First-principles data

We ran ωB97M-V//r2SCAN+rVV10 on bis(ethylcyclopentadienyl)ruthenium adsorbed on a full inhibitor layer of aniline (bound by aniline → C6H6N* + H*; 1.4 per nm²), less one molecule per cell, on dried amorphous SiO2, with strained, exposed Si and 1.4 free OH per nm² (1.45 nm² cell) (remark: not checked against measurements; crowded by its periodic images; one patch of a glass that a learned potential made; the slab has a lower form) and found that its E_ads of the molecule (negative = bound) is -1.21 eV.
We ran transition-state theory on rev-vdW-DF2//r2SCAN+rVV10 on the reaction O-H* + ZnEt2 → O-ZnEt* + C2H6 (ZnEt2 = diethylzinc) at a full inhibitor layer of (dimethylamino)trimethylsilane (bound by SiMe3(NMe2) + H* → SiC3H9* + C2H7N; 2.5 per nm²) on amorphous HfO2 surface with an OH density of 6.7 nm⁻² (in-plane cell area 1.19 nm², pressure of the gas 10 Pa) (remark: not checked against measurements; one patch of a glass that a learned potential made; with estimated vibrations) and found that its log10 of the net turnover frequency in s⁻¹ at 150 °C, neglecting competing reactions is -4.6, its log10 of the net turnover frequency in s⁻¹ at 250 °C, neglecting competing reactions is -4.1 and its log10 of the net turnover frequency in s⁻¹ at 350 °C, neglecting competing reactions is -3.7.
We ran transition-state theory on optB88-vdW//r2SCAN+rVV10 on the reaction Hf(NMe2)4 → C8H23HfN4* + H* (by C-H scission; Hf(NMe2)4 = tetrakis(dimethylamido)hafnium) at a full inhibitor layer of aniline (bound by aniline → C6H6N* + ½ H2; 3.7 per nm²), less one molecule per cell, on bare Cu(110) (1.08 nm² cell, gas at 10 Pa) (remark: not checked against measurements; assumes that the H is carried off; with estimated vibrations) and found that its log10 of the net turnover frequency in s⁻¹ at 150 °C, neglecting competing reactions is 4.1, its log10 of the net turnover frequency in s⁻¹ at 250 °C, neglecting competing reactions is 2.9 and its log10 of the net turnover frequency in s⁻¹ at 350 °C, neglecting competing reactions is 1.6.
When the reaction ZnEt2 → ZnEt* + Et* (ZnEt2 = diethylzinc) at a full inhibitor layer of aniline (bound by aniline → C6H6N* + ½ H2; 4.5 per nm²) on clean TiN (100) facet (in-plane cell area 1.78 nm², pressure of the gas 10 Pa) is calculated with transition-state theory on optB88-vdW//r2SCAN+rVV10 (remark: not checked against measurements; the product can fall back, so it assumes a further step that takes 1 s; with estimated vibrations), the log10 of the net turnover frequency in s⁻¹ at 150 °C, neglecting competing reactions is -30.8, the log10 of the net turnover frequency in s⁻¹ at 250 °C, neglecting competing reactions is -27.5 and the log10 of the net turnover frequency in s⁻¹ at 350 °C, neglecting competing reactions is -25.2.
We ran transition-state theory on optB88-vdW//r2SCAN+rVV10 on the reaction C3H4F3S* → C3H3F3 + SH* at a full inhibitor layer of CF3C2H4SH (bound by CF3C2H4SH → C3H4SF3* + ½ H2; 5.7 per nm²) on bare (0001) face of ruthenium (A = 1.57 nm² per cell) (remark: r2SCAN+rVV10 missed its lab check on layers' densities and losses; with estimated vibrations) and found that its Arrhenius activation energy Ea,f of the forward step, T = 250 °C is 1.85 eV, its log10 of the forward reaction rate constant in s⁻¹, T = 250 °C is -4.7 and its log10(k_rev/s⁻¹) at 250 °C is 7.5.
We ran transition-state theory on rev-vdW-DF2//r2SCAN+rVV10 on the reaction HfCp2Me2 → HfC6H8* + C5H5* + CH3* (in which further bonds part too; HfCp2Me2 = bis(cyclopentadienyl)dimethylhafnium) on bare (110) face of molybdenum (in-plane cell area 1.12 nm², pressure of the gas 10 Pa) (remark: this method missed its lab check on sticking probabilities; a higher saddle may lie on the way; other bonds change too; the adsorbed molecule has a nearly broken bond; the saddle covers only part of the step; with estimated vibrations) and found that its log10 of the net turnover frequency in s⁻¹ at 150 °C, neglecting competing reactions is 4.1, its log10 of the net turnover frequency in s⁻¹ at 250 °C, neglecting competing reactions is 4.1, its log10 of the net turnover frequency in s⁻¹ at 350 °C, neglecting competing reactions is 4.1 and its log10 of the net turnover frequency in s⁻¹ at 450 °C, neglecting competing reactions is 4.0.
We ran transition-state theory on r2SCAN+rVV10 on the reaction [C6H12BO2]* + HfCl4 → Cl* + [C6H12BO2]HfCl3* at a full inhibitor layer of pinacolborane (bound by HBpin → BC6H12O2* + ½ H2; 2.7 per nm²) on bare (110) face of tungsten (in-plane cell area 1.48 nm², pressure of the gas 10 Pa) (remark: not checked against measurements; from a constrained structure, not a true saddle; the top may be a constrained point on the way into the layer; with estimated vibrations) and found that its log10 of the net turnover frequency in s⁻¹ at 150 °C, neglecting competing reactions is -20.4, its log10 of the net turnover frequency in s⁻¹ at 250 °C, neglecting competing reactions is -16.7 and its log10 of the net turnover frequency in s⁻¹ at 350 °C, neglecting competing reactions is -14.2.
We ran transition-state theory on rev-vdW-DF2//r2SCAN+rVV10 on H2 adsorbed on Si(100)-(2×1), with one H on each dimer atom, carrying the product of Ru(chd)(CO)3 → Ru(chd)(CO)2* + CO (A = 1.18 nm² per cell) (remark: not checked against measurements) and found that its 150 °C rate constant for desorption as the intact molecule, as log10(k/s⁻¹) is 12.7, its 250 °C rate constant for desorption as the intact molecule, as log10(k/s⁻¹) is 12.6, its 350 °C rate constant for desorption as the intact molecule, as log10(k/s⁻¹) is 12.6 and its 450 °C rate constant for desorption as the intact molecule, as log10(k/s⁻¹) is 12.5.
We ran optB88-vdW//r2SCAN+rVV10 on the reaction C6H6N* + H2O → aniline + OH* at a full inhibitor layer of aniline (bound by aniline + OH* → C6H6N* + H2O; 3.8 per nm²) on disordered RuO2 adlayer on Ru(0001) with surface OH coverage of 3.8 per nm² (model of native RuOx on Ru) (A = 1.57 nm² per cell) (remark: r2SCAN+rVV10 missed its lab check on layers' densities and losses; its electronic state is in doubt; one patch of a glass that a learned potential made) and found that its reaction energy before product desorption, relative to the separated reactants is 0.12 eV and its reaction energy including product desorption, relative to the separated reactants is 0.97 eV.
When the reaction Si-H* + MoCl5 → Si-Cl* + MoHCl4 on β-Si3N4(0001) with Si-H and NH surface densities of 6.0 and 6.0 nm⁻² (A = 1.50 nm² per cell) is calculated with rev-vdW-DF2//r2SCAN+rVV10 (remark: not checked against measurements), the reaction energy before product desorption, relative to the separated reactants is -0.63 eV, the reaction energy including product desorption, relative to the separated reactants is -0.23 eV and the energy required to desorb the gaseous product is 0.40 eV.